Calculated properties

β-iron disilicide, vanadium atom occupying an iron lattice site (site 2 of 2), 1 in 16 / DFT (r2SCAN) / net spin moment of the cell 1 μB / largest spin moment on one atom 0.370 μB
Al$_2$GaZnMg in I4mm, indium atom occupying a magnesium lattice site (InMg), 1 in 5 / hybrid DFT (HSE06) / density of states within about 0.4 eV of the Fermi level 0.193 states/eV per atom
Sc$_5$CN$_4$ in I4/m, (001) surface, 6.7 Å film / DFT (PBEsol) / work function 4.11 eV
ErFe2B2 in I4/mmm / PBEsol+SOC / density of states within about 0.2 eV of the Fermi level 1.692 states/eV per atom / largest spin moment on one atom 2.461 μB / largest orbital moment on one atom, in size 3.672 μB
In$_3$Zr$_3$Sc in P6$_3$/m, (0001) surface, 4.9 Å film / HISS (remark: doubtful: it includes the strain energy of another functional's geometry) / surface energy 1.28 J/m²
PdAg$_2$F$_4$ in P2$_1$/c, (010) surface, 8.7 Å film / DFT (r2SCAN) / ionization potential 6.15 eV
Ag7Cu in Cmmm / PET-OMat-S (machine-learned potential) / shear modulus (Hill average) 17.93 GPa / Young's modulus (Hill average) 50.44 GPa / Poisson's ratio (Hill average) 0.407 / longitudinal speed of sound in a polycrystal 3.389 km/s / transverse speed of sound in a polycrystal 1.344 km/s / elastic Debye temperature 175.9 K
Bi$_2$Sr$_2$O$_2$Te$_3$ in C2/m, (010) surface, 4.2 Å film / hybrid DFT (HSE06) / calculated smallest direct gap 2.294 eV